| Formula | Space group | Case | Functional | Remark | Result |
|---|---|---|---|---|---|
| TiSi2 | No. 180 | C40-type structure, fully relaxed shear deformation in the (0001)[-12-10] system | r2SCAN | past the first instability in r2SCAN | length of the most stretched Si–Si bond at 27% shear strain 2.767 angstrom; length of the most stretched Si–Si bond at 28% shear strain 2.801 angstrom; length of the most stretched Si–Si bond at 28.9% shear strain 2.831 angstrom; length of the most stretched Si–Si bond at 29.8% shear strain 2.884 angstrom; length of the most stretched Si–Si bond at 31.5% shear strain 2.967 angstrom |
| Si | P63/mmc | hexagonal-diamond structure, in tension along [0001], other stresses relaxed | r2SCAN | - | length of the most stretched Si–Si bond at 12.5% tensile strain 2.628 angstrom; length of the most stretched Si–Si bond at 15% tensile strain 2.693 angstrom; length of the most stretched Si–Si bond at 17.5% tensile strain 2.774 angstrom; length of the most stretched Si–Si bond at 20% tensile strain 2.857 angstrom; length of the most stretched Si–Si bond at 22.5% tensile strain 2.947 angstrom |
| NiSi2 | Fm-3m | fluorite-type structure, in shear on (001) along [110], other stresses relaxed | r2SCAN | past the first instability in r2SCAN | length of the most stretched Si–Si bond at 31.5% shear strain 3.149 angstrom; length of the most stretched Si–Si bond at 35% shear strain 3.220 angstrom; length of the most stretched Si–Si bond at 38.5% shear strain 3.293 angstrom; length of the most stretched Si–Si bond at 39.4% shear strain 3.282 angstrom |